DFT results

| formula | method | remark | log10 of the high-pressure rate constant in s⁻¹ (200 °C) | log10 of the high-pressure rate constant in s⁻¹ (300 °C) | log10 of the high-pressure rate constant in s⁻¹ (400 °C) |
|---|---|---|---|---|---|
| gas-phase reaction SeHBr → Se + HBr | transition-state theory on ωB97M(2)//PBE0-D3(BJ) | not checked against measurements; the products need a change of spin | -10.6 | -6.4 | -3.4 |
| gas-phase reaction Si(iPr)Cl3 → SiHCl3 + propene | transition-state theory on CCSD(T)//PBE0-D3(BJ) | not checked against measurements | -25.7 | -18.9 | -14.2 |
| the gas-phase reaction SbH2Ph → SbH + C6H6 | transition-state theory on ωB97M-V//PBE0-D3(BJ) | not checked against measurements; the products need a change of spin | -4.6 | -1.5 | 0.6 |
| gas-phase reaction TeHI → Te + HI | transition-state theory on ωB97M-V//PBE0-D3(BJ) | not checked against measurements; spin-contaminated; the products need a change of spin | -4.1 | -1.1 | 1.1 |
| gas-phase reaction InH2(NEt2) → InH3 + EtN=CHMe | transition-state theory on ωB97M(2)//PBE0-D3(BJ) | not checked against measurements | -1.3 | 1.3 | 3.0 |
| the gas-phase reaction Si(NHtBu)(NMe2)3 → Si(NH2)(NMe2)3 + Me2C=CH2 | transition-state theory on CCSD(T)//PBE0-D3(BJ) | not checked against measurements | -19.6 | -13.8 | -9.8 |
| the gas-phase reaction AlH2Br → AlH + HBr | transition-state theory on CCSD(T)//PBE0-D3(BJ) | not checked against measurements | -17.5 | -12.0 | -8.2 |
| gas-phase reaction SbH2(NEt2) → SbH + HNEt2 | transition-state theory on CCSD(T)//PBE0-D3(BJ) | not checked against measurements; the products need a change of spin | -4.3 | -1.2 | 0.9 |
| the gas-phase reaction Se(NHMe)2 → SeH(NHMe) + HN=CH2 | transition-state theory on ωB97M(2)//PBE0-D3(BJ) | not checked against measurements | -10.6 | -6.3 | -3.4 |
| gas-phase reaction GeH3(NMe2) → GeH4 + MeN=CH2 | transition-state theory on r²SCAN-D4//PBE0-D3(BJ) | not checked against measurements | -21.0 | -15.0 | -10.8 |
| gas-phase reaction AsH2(CF3) → AsH + CHF3 | transition-state theory on ωB97M(2)//PBE0-D3(BJ) | not checked against measurements; the products need a change of spin | -14.6 | -9.7 | -6.2 |
| gas-phase reaction GaH2Ph → GaH + C6H6 | transition-state theory on r²SCAN-D4//PBE0-D3(BJ) | not checked against measurements | -13.2 | -8.5 | -5.2 |
| gas-phase reaction SnH3(OtBu) → SnH3(OH) + Me2C=CH2 | transition-state theory on r²SCAN-D4//PBE0-D3(BJ) | not checked against measurements | -10.3 | -6.1 | -3.1 |
| gas-phase reaction SiMe3(StBu) → SiMe3(SH) + Me2C=CH2 | transition-state theory on r²SCAN-D4//PBE0-D3(BJ) | not checked against measurements | -7.8 | -3.9 | -1.2 |
| the gas-phase reaction AsH2(OSiMe3) → AsH + SiMe3(OH) | transition-state theory on ωB97M-V//PBE0-D3(BJ) | not checked against measurements; the products need a change of spin | -10.8 | -6.6 | -3.6 |
| gas-phase reaction TeH(NEt2) → TeH(NHEt) + C2H4 | transition-state theory on ωB97M-V//PBE0-D3(BJ) | not checked against measurements | -17.0 | -11.6 | -7.9 |
| gas-phase reaction SnCl3(OEt) → SnCl3(OH) + C2H4 | transition-state theory on r²SCAN-D4//PBE0-D3(BJ) | not checked against measurements | -10.4 | -6.0 | -3.0 |
| gas-phase reaction TeH(vinyl) → Te + C2H4 | transition-state theory on PBE0-D3(BJ) | not checked against measurements; the products need a change of spin | -1.1 | 1.3 | 3.0 |
| gas-phase reaction SiF3(OEt) → SiF3(OH) + C2H4 | transition-state theory on CCSD(T)//PBE0-D3(BJ) | not checked against measurements | -14.3 | -9.4 | -5.9 |
| the gas-phase reaction GeCl3(NHMe) → GeHCl3 + HN=CH2 | transition-state theory on CCSD(T)//PBE0-D3(BJ) | not checked against measurements | -23.5 | -17.1 | -12.7 |
| gas-phase reaction SbH2(NMe2) → SbH + HNMe2 | transition-state theory on ωB97M-V//PBE0-D3(BJ) | not checked against measurements; the products need a change of spin | -5.9 | -2.5 | -0.2 |
| the gas-phase reaction Hf(NMe2)4 → HfH(NMe2)3 + MeN=CH2 | transition-state theory on PBE0-D3(BJ) | not checked against measurements; the saddle lies below the separated products | -7.8 | -4.2 | -1.6 |
| gas-phase reaction InMe2(NEt2) → InHMe2 + EtN=CHMe | transition-state theory on ωB97M(2)//PBE0-D3(BJ) | not checked against measurements | -1.3 | 1.3 | 3.1 |
| gas-phase reaction Mo(NtBu)2(NMe2)2 → Mo(NtBu)2H(NMe2) + MeN=CH2 | transition-state theory on ωB97M-V//PBE0-D3(BJ) | not checked against measurements | -7.9 | -4.3 | -1.7 |